First-principles data

K3RbAl4As4O2 (space group P1); hybrid DFT (HSE06) (remark: doubtful); electron effective mass 0.24 m_e
A-type yttrium sesquioxide, O-site As (As_O) (4-fold site), with 5.56% arsenic; DFT (r2SCAN); net spin moment of the cell 1 μB; largest spin moment on one atom 0.418 μB
(110) cubic PtSnGe surface (space group F-43m, #216), 4.4 Å slab; HISS (remark: doubtful); work function 4.6 eV
(110) tetragonal NiIr4W5 surface (space group P4/mmm, #123), 7.7 Å slab; hybrid DFT (HSE06); density of states within about 0.2 eV of the Fermi level 0.572 states/eV per atom
rutile MgF2 (space group P42/mnm), O substituting for F, under -1% of biaxial strain in the (001) plane, 1 in 16; HSE06@PBE (remark: doubtful); theoretical widest gap near the Fermi level 4.310 eV [measured: undoped MgF2 (P42/mnm): band gap 12.0 eV]
hexagonal In3Rh2Ti3 (space group P-62m, #189); r²SCAN+SOC; density of states within about 0.4 eV of the Fermi level 0.584 states/eV per atom
Ba3Ag4Sn2 (space group C2/m), (110) surface, 8.9 Å film; DFT (r2SCAN); work function 3.4 eV
(10-10) hexagonal GaAu2Y3Mg3 surface (space group P-62m, #189), 19.7 Å slab; r²SCAN+SOC (remark: doubtful: it includes the strain energy of another functional's geometry); surface energy 1.3 J/m2
ZnSr2Ba2, (001) thin film, approximately 13 Å thick, indexed in the unit cell of the ordered structure; hybrid DFT (HSE06); work function 2.6 eV
tetragonal V2ScLaO8 (space group I-4m2, #119); DFT (r2SCAN); electron effective mass 1.20 m_e
triclinic LiH3Se2O6 (space group P1, #1), neutral H vacancy (V_H) (site 2 of 3), 72-atom cell, chemical potentials of the pure elements; DFT-PBEsol (remark: doubtful: it relaxed to a cell whose proportions differ from the given one's by over 8%); formation energy 2.8 eV
(11-20) hexagonal AuBaO2 surface (space group P6_3/mmc, #194), 6.3 Å slab; DFT-PBEsol; work function 4.4 eV
K2NaNbSe4, (100) film, about 12 Å thick (on the ordered crystal's own axes), with Te for the outermost Se; DFT-PBEsol; mean distance to the nearest neighbour 2.722 Å; height between the outermost atoms 11.14 Å; distance from a replaced site to the nearest atom of the rest of the film 2.603 Å
Zn5SeTe4 (space group I-4); hybrid DFT (HSE06); theoretical band gap 2.2 eV
monoclinic WCa2O3F4 (space group Cc, #9); DFT (LDA) (remark: doubtful); hole mass (harmonic mean over directions) 7.001 m_e
monoclinic Fe2K2Rb4O5 (space group Cm, #8), neutral O vacancy (V_O) (site 2 of 3), supercell of 26 atoms; DFT (r2SCAN) (remark: doubtful); net spin moment of the cell 0.000 μB
(11-20) hexagonal InZr4GeN2 surface (space group P-6m2, #187), 4.9 Å slab; DFT (r2SCAN); mean distance to the nearest neighbour 2.321 Å; distance between the film's outermost nuclei 3.260 Å; shortest distance between two atoms 2.083 Å
orthorhombic Ga3K (space group F222, #22), Ga-site Si (Si_Ga) (5-fold site), 1 of 18 replaced; DFT (r2SCAN); lattice constant a 8.708 Å; lattice constant b 8.859 Å; lattice constant c 14.69 Å; mean distance from the doped site to its 5 nearest neighbours 2.555 Å; change in volume per atom -0.952 %
TiCu3Ag5 (space group Imm2); HSEsol; magnetic moment 0.2 μB/atom
orthorhombic Sr2OI2 (space group Ibam, #72), I-site S (S_I), 1 of 12 replaced; hybrid DFT (HSE06); theoretical widest gap near the Fermi level 2.306 eV; theoretical gap between filled and empty levels 1.973 eV; net spin moment of the cell 1 μB; largest spin moment on one atom 0.671 μB
MoCu (space group P4/mmm), (110) surface, 5.4 Å film; hybrid DFT (HSE06) (remark: doubtful: it includes the strain energy of another functional's geometry); surface energy 2.7 J/m2
orthorhombic Al2SrSe4 (space group Cccm, #66), Al-site In (In_Al), 1 of 16 replaced; DFT (r2SCAN); substitution energy 1.1 eV
MAX-phase niobium gallium carbide; optPBE-vdW; density of states within about 0.2 eV of the Fermi level 0.448 states/eV per atom
karrooite (magnesium dititanate) (space group Cmcm, #63), Ti-site Cd (Cd_Ti), 1 of 12 replaced; hybrid DFT (HSE06); theoretical widest gap near the Fermi level 2.075 eV; theoretical gap between filled and empty levels 1.053 eV; net spin moment of the cell 2 μB; largest spin moment on one atom 0.605 μB [measured: undoped MgTi2O5 (Cmcm): band gap 3.6 eV (298 K)]